- Ra2ScAmO6 (space group Fm-3m): r2SCAN meta-GGA oxygen electric field gradient (Vzz) 3.48 ×10²¹ V/m², EFG asymmetry parameter η at the O site 0.00, magnitude of CQ(O) 2.15 MHz, highest-frequency O NQR line 0.646 MHz